Calculated properties

PBE0-D3(BJ)//ωB97X-D3(BJ) predicts that gaseous Fe(allyl)2 (name: bis(allyl)iron) (remark: not checked against measurements) has an IE_v of 6.96 eV and an adiabatic ionization potential with rearrangement of the cation of 6.25 eV. DFT (r2SCAN) gives the H_i–C_Si pair in beta-silicon nitride (in its lowest form at each charge) (remark: not checked against measurements) a lowest diagonal component of the elastic dipole tensor in its principal axes, for charge state +1 and a Fermi level at the valence band edge (positive if it swells the crystal) of -16.3 eV, an intermediate principal component of the defect elastic dipole in charge state +1, Fermi energy at the valence-band maximum, positive for a defect that expands the host of -6.3 eV and a largest principal elastic dipole component, q = +1, Fermi level referenced to and set at the VBM (positive sign for lattice dilation) of 7.7 eV. r2SCAN-D4/SMD//B3LYP-D4 with 12 explicit outer waters predicts that the aqueous equilibrium [Mg(H2O)6]²⁺ + F⁻ ⇌ [MgF(H2O)5]⁺ + H2O (remark: the same calculation in ωB97M-V/SMD missed its lab check; the method's mean absolute error on like measurements is 1.9 log units) has a base-10 logarithm of the binding constant K at 25 °C of 3.5. r2SCAN+rVV10 predicts that a surface W atom (bonded to 10 W, and to C and S of the adsorbate; 0.1 Å above the adsorbate-free surface's top heavy atom) beside reacted thiophene (split into C4H4 (on W) and S (on W)) on bare W(110) (coverage 0.88 per nm²) (remark: other products may be lower) has a minimum bond distance r_min(W–W) of 2.74 angstrom, a maximum W–W bond length of 3.27 angstrom, a length of the W-C bond to the adsorbed species of 2.15 angstrom and a length of the W-S bond to the adsorbed species of 2.44 angstrom. r2SCAN+rVV10 predicts that P42/nmc tetragonal Hf0.5Zr0.5O2 containing 6.25% gallium and 6.25% tantalum on the metal sites (stress-free, one quasi-random Hf14Zr14Ga2Ta2O64 cell) (remark: the tetragonal cell is distorted, and is tetragonal only on average) has an effective CN of Ga of 4.0, an average bond distance of Ga to its bonded neighbors of 1.877 angstrom, an effective CN of Hf of 6.3, an average bond distance of Hf to its bonded neighbors of 2.122 angstrom, an effective CN of Zr of 6.4 and an average bond distance of Zr to its bonded neighbors of 2.135 angstrom. rev-vdW-DF2//r2SCAN+rVV10 gives atomic N adsorbed on Si0.5Ge0.5(100)-(2×1), with one H on each dimer atom (coverage 0.82 per nm², reacted: NH (with H from the surface, on Si)) (remark: not checked against measurements; one random arrangement of the alloy; other products may be lower) a reactive adsorption energy from the gas (negative if exothermic) of -4.81 eV. LAK + Landauer transport predicts that fcc rhodium(111) electrodes sandwiching roughly 10 Å of melt-quenched W2C (the lowest in energy of 3 small samples, listed from the bottom up, close-packed rows parallel, the two leads aligned) (remark: the same calculation in r2SCAN missed its lab check on sharp joins of pure metals; a learned potential made the glass) has a resistance–area product (RA) of 2.59 fΩ m², a mean electron reflection probability of 85.3 % and a Landauer–Büttiker conductance per unit area of 0.3299 ×10¹⁵ S/m². DFT (r2SCAN) gives interstitial N at the NiAl(110)/O-terminated α-quartz SiO2(0001) interface (one solute atom per 1.74 nm², matched at 15:8 surface cells, rotated by 30°, SiO2 strained by 2.9% and 0.8%) (remark: not checked against measurements; an idealized interface, with no sites tried inside the SiO2; the partner has distorted; the fracture surfaces are metastable; the conductor would break within itself first; the bare oxygen-rich face may have a lower form) an E_seg^FS, interstitial solute from bulk NiAl to the NiAl fracture surface (negative = bound) of -2.99 eV. scalar-relativistic r2SCAN predicts that an isolated system of one neutral molybdenum atom and one neutral osmium atom (lowest electronic state found, classical scattering by the repulsive part of the potential, Os striking Mo at rest, by laboratory energy) (remark: not checked against measurements) has a S_n at 298 eV of 629 eV Å², a S_n at 895 eV of 1290 eV Å², a S_n at 2983 eV of 2590 eV Å² and a S_n at 8948 eV of 4360 eV Å². transition-state theory on ωB97M-V//PBE0-D3(BJ) predicts that the gas-phase reaction Mg(EtCp)2 + NH3 → Mg(EtCp)(NH2) + EtCpH (remark: not checked against measurements; the saddle lies below the separated products; the barrier from the reactants' complex may be much higher) has a log10 of the pseudo-first-order rate constant in s⁻¹ at 100 Pa of co-reactant and 200 °C of -5.2, a log10 of the pseudo-first-order rate constant in s⁻¹ at 100 Pa of co-reactant and 300 °C of -3.8 and a log10 of the pseudo-first-order rate constant in s⁻¹ at 100 Pa of co-reactant and 400 °C of -2.8. r2SCAN+rVV10 + transition-state theory with a kT/h prefactor gives a Si_3≡C• defect near the interface of SiO2 on the polar faces of 4H-SiC (0.8 Å into the 4H-SiC from interface 2, the C face, (000-1), of 4H-SiC against SiO2, total charge 0, reaction: C-H + H2O → C-OH + H2) (remark: one path at one site in one model; the reactants have a lower arrangement; not checked against measurements) an order of magnitude, log10(k/s⁻¹), of the forward rate with zero-point vibrational energy correction at 125 °C of -60.5 and an order of magnitude, log10(k/s⁻¹), of the forward rate with zero-point vibrational energy correction at 400 °C of -30.3. transition-state theory on rev-vdW-DF2//r2SCAN+rVV10 gives the reaction [C2H3O2]* + Hf(NMe2)4 → NMe2* + [C2H3O2]Hf(NMe2)3* (Hf(NMe2)4 = tetrakis(dimethylamido)hafnium) at a full inhibitor layer of acetic acid (bound by AcOH → C2H3O2* + ½ H2; 7.6 per nm²) on clean Ru(0001) surface (1.57 nm² cell, gas at 10 Pa) (remark: not checked against measurements; from a constrained structure, not a true saddle; its electronic state is in doubt; the final products' energy is unknown; with estimated vibrations) a log10(r_net / s⁻¹) per site at 150 °C, competing reactions neglected of -62.7, a log10(r_net / s⁻¹) per site at 250 °C, competing reactions neglected of -52.0 and a log10(r_net / s⁻¹) per site at 350 °C, competing reactions neglected of -44.7. rev-vdW-DF2 predicts that subsurface oxygen occupying an interstitial position in Si-terminated NiSi2(111) (2.0 O atoms/nm², most stable site up to 2.58 Å deep) has a maximum host-atom displacement of 0.65 angstrom and a host strain energy E_strain of 1.69 eV. DFT (r2SCAN) predicts that S on Si sites of the (011) twin boundary in the C54 polymorph of TiSi2 (0.88 solute atoms per nm², with a the shortest axis and c the longest) (remark: not checked against measurements; the solute's site lies off the boundary plane) has a minimum E_seg with respect to an equivalent bulk TiSi2 site (negative if bound) of 0.05 eV. a collision-limit estimate on ωB97M(2)//PBE0-D3(BJ) predicts that the gas-phase reaction TiCl4(py) → TiCl4 + pyridine (py: pyridine) (remark: not checked against measurements) has a log10 of the upper-bound first-order rate constant (s⁻¹) in the high-pressure limit at 200 °C of 10.7, a log10 of the upper-bound first-order rate constant (s⁻¹) in the high-pressure limit at 300 °C of 12.0 and a log10 of the upper-bound first-order rate constant (s⁻¹) in the high-pressure limit at 400 °C of 12.9. HSE06 on r2SCAN geometries predicts that an O atom (bonded to 1 In, 1 Ga and 2 Zn at 1.98 to 2.17 Å) in amorphous In-Ga-Zn oxide (In:Ga:Zn = 1:1:2) (defect-free, quenched sample 2) (remark: such values missed their lab check; a learned potential made the glass) has a C_Q(¹⁷O) of 2.70 MHz. DFT (r2SCAN) gives the V_Si–V_N pair in sinoite (disilicon dinitride oxide) (in its lowest form at each charge) (remark: the supercell may bias an open shell's anisotropy; not checked against measurements) a sensitivity of the defect formation energy to biaxial tensile strain in the (001) plane, charge state +1, electron chemical potential at the VBM of 13 meV/% and a slope of defect formation energy vs. tensile strain, uniaxial stress along [100], charge +1, Fermi level at the valence band edge of 5 meV/%. rev-vdW-DF2 gives CH3CN adsorbed on Ir(111) a ΔZPE of adsorption of 0.03 eV, a q_Bader(ads) of -0.46 e, an adsorption-induced work function change at a coverage of one adsorbate per 1.03 nm² of -0.49 eV and a highest-frequency harmonic mode of the adsorbate of 3033 cm-1. DD-r2SCAN gives Re_Al in aluminum nitride (AlN) (in its lowest form at each charge) (remark: not checked against measurements) a ΔV_rel (q = +2, E_F = E_V) of 5.0 Å^3, an Ω_rel for q = +2 with E_F at the conduction-band minimum of 19.1 Å^3, a sensitivity of the defect formation energy to biaxial tensile strain in the (001) plane, charge state +2, electron chemical potential at the VBM of 33 meV/% and a slope of defect formation energy vs. tensile strain, uniaxial stress along [100], charge +2, Fermi level at the valence band edge of 12 meV/%. DFT (r2SCAN) gives an In atom (with a share of the trapped electrons; neighbours O at 2.20, 2.21, 2.23, 2.26 and 2.39 Å; nearest metal Zn at 2.88 Å; 1.75 Å from the defect) at an O vacancy (charge 0; the missing O was bonded to 2 In and 2 Zn; nearest metals In at 1.7 Å, Zn at 2.3 Å, In at 2.5 Å, Zn at 2.6 Å and Zn at 3.1 Å) in a-In-Zn-O (cation ratio In:Zn = 1:3) (remark: a learned potential made the glass; it may ionize in a larger cell; includes a lasting rearrangement of the glass) an excess s-electron population in the atomic sphere over that of the same atom in the absence of the defect of 0.12. r2SCAN ΔSCF on r2SCAN+rVV10 geometries predicts that a surface Hf atom (bonded to 6 O, and to O of the adsorbate; 3.3 Å below the adsorbate-free surface's top heavy atom) beside intact adsorbed EtOH on a-HfO2 with OH coverage of 6.7 nm⁻² (coverage 0.84 per nm²) (remark: its lab check passed, but had no case like this; one small patch, and a learned potential made the glass; its calibration, in a metal, may not carry over; less sure for a transition metal in a compound) has a Hf 4f7/2 core-level binding energy (CLBE, from the surface's pre-adsorption vacuum level, aligned to one measured peak) of 20.81 eV. rev-vdW-DF2 predicts that solid Co(tBu-amd)2 (molecular crystal, space group Aea2, 2 formula units per primitive cell) (remark: this method missed its lab check on differences between like compounds) has a Δ_subE_ZPE of -6.1 kJ/mol. DFT (r2SCAN) gives an In atom (bonded to 6 O; 2.30 Å from the defect) at an O vacancy (charge 0; the missing O was bonded to 1 In and 2 Ga; nearest metals Ga at 1.6 Å, Ga at 1.8 Å, In at 2.3 Å, Zn at 2.9 Å and Zn at 3.0 Å) in InGaZnO4 in the amorphous state (remark: such values missed their lab check, which had only other elements; a learned potential made the glass; the sign means little, as η is near 1) a ¹¹⁵In nuclear quadrupole coupling constant (C_Q) of -189 MHz and an asymmetry parameter of the nuclear quadrupole interaction of 0.97. PBE0-D3(BJ)//ωB97X-D3(BJ) gives the gas-phase dissociative electron attachment e⁻ + SiH(OEt)3 → SiH(OEt)2⁻ + OEt (remark: not checked against measurements; a structure keeps a stray imaginary mode) a thermochemical threshold at 0 K of 3.68 eV. ωB97M-V/SMD//B3LYP-D4 with no outer waters gives aqueous [Ga(HCO3)(OH)(H2O)4]⁺ (octahedral, singlet, ligand bound by 1 O, protonated at O; ligand, in any protonation state: carbonate) a Ga IAO atomic charge of 1.34 e, an intrinsic atomic orbital charge on the carbonate ligand of -0.59 e, a ⟨q_IAO⟩ of the H₂O ligands of 0.20 e, a hydroxide ligand IAO charge of -0.56 e and an IAO partial charge of the most positively charged hydrogen atom of 0.448 e. DFT-PBEsol gives the (332)[1-10] symmetric tilt grain boundary in θ-CuAl2 (remark: not checked against measurements) a W_sep of 2.56 J/m^2. r2SCAN+rVV10 predicts that Nd-doped α-PbO2-type TiO2 (2 Nd_Ti + 1 V_O per 8 f.u.) (lowest arrangement found, stress-free, space group P1) (remark: not checked against measurements; the α-PbO2-type cell is probably only metastable; the α-PbO2-type cell is partly reconstructed; the α-PbO2-type cell's phonons weren't tested) has a smallest unit cell dimension of 4.753 angstrom, a median of the lattice constants a, b and c of 5.185 angstrom, a lattice constant along the longest crystallographic axis of 5.549 angstrom, a V_f.u. of 34.05 Å^3 and a maximum displacement from an ideal lattice site of 1.03 angstrom. harmonic transition-state theory on RPBE//rev-vdW-DF2 gives the reaction CH3C(CH3)NH* → CH3C(CH3)N* + H* on Si-terminated hexagonal MoSi2(10-11) a log10 k_f(200 °C) in s⁻¹ of 6.2, a log10 k_f(300 °C) in s⁻¹ of 7.8, a log10 k_f(400 °C) in s⁻¹ of 8.9, a log10 k_b (s⁻¹ per site, unit coverages) at 300 °C of 2.3 and a log10 of the reactive sticking coefficient at 300 °C of -5.8. HSE06 ΔSCF on r2SCAN+rVV10 geometries predicts that a Hf atom (in C9H23HfN3; bonded to 3 N, and to 2 O of the surface) of the adsorbed product of the step O-Hf(NEtMe)3* + H → O-Hf(NEtMe)2(NMeCHMe)* + H2 (earlier: Hf(NEtMe)4 binds at O-H and loses NEtMe as HNEtMe) on α-cristobalite SiO2(101) surface with 4.9 single silanol groups per nm² (coverage 0.61 per nm²) (remark: its lab check passed, but had no case like this; its calibration, in a metal, may not carry over; the product may have lower forms; less sure for a transition metal in a compound) has a Hf 4f7/2 core-level binding energy (CLBE, from the surface's pre-adsorption vacuum level, aligned to one measured peak) of 20.58 eV. ωB97M-V//ωB97X-D3(BJ) gives gaseous TeF2 (name: tellurium difluoride) an AEA of 2.27 eV. rev-vdW-DF2 predicts that an ordered monolayer of the aminosilane C12H29NSi (O-H* + R-SiMe2(NMe2) → O-SiMe2R* + HNMe2, R = octyl) on OH-terminated α-Al2O3(0001) with a bridging OH density of 15.3 nm⁻² (3.41 molecules per nm², 2 per cell) (remark: this kind of calculation missed its lab check; such changes were mostly too negative) has a coating-induced vacuum level shift without band bending of 0.49 eV. r2SCAN+rVV10 gives one Nb atom on a free-standing trigonal-prismatic (1H) WSe2 monolayer lacking one Se atom in the upper face and the Se atom directly beneath it (remark: not checked against measurements; leaving the opening costs more) a cross-layer diffusion barrier starting at the landing site of 2.12 eV.